[HSE06 on r²SCAN geometries] amorphous indium gallium zinc oxide with an atomic ratio of In:Ga:Zn = 1:3:2, O atom (bonded to 2 Ga and 2 Zn; 3.01 Å from the defect) at an O vacancy (charge 0; the missing O was bonded to 2 Ga and 1 Zn; nearest metals Ga at 1.5 Å, Ga at 1.6 Å, Zn at 1.9 Å, Ga at 3.5 Å and Zn at 3.5 Å) (remark: such values missed their lab check; a learned potential made the glass; the sign means little, as η is near 1): quadrupole coupling C_Q of ¹⁷O = -2.50 MHz